Simulation summary

Within r²SCAN, Y2Pd4Ga5 (Fmmm) is found to have a ΔHf of -0.79 eV per atom.